Calculated properties

formula	symmetry	system	method	result
Mo1 V3	Cmcm	(010) surface plane, 4.2-Å-thick slab	DFT-HSE06	density of states within about 0.2 eV of the Fermi level 1.102 states/eV per atom
Cd3 Se1 Te4 Zn2	Imm2	-	HISS	calculated band gap 1.87 eV